DFT results

Task: estimate the DFT-r2SCAN result for Cu3N (Pm-3m) (-1.6% biaxial strain in the (110) plane).
Answer: calculated density 6.347 g/cc, average nearest-neighbor distance 1.879 Å, shortest Cu–X distance (X in the first shell) 1.863 Å, d_max from Cu to its first coordination shell 1.896 Å and lattice strain Δd/d_0 of the (110) planes 1.827 %
When unstrained Cu3N (Pm-3m) is measured, the density is 5.84 g/cm³ (298 K).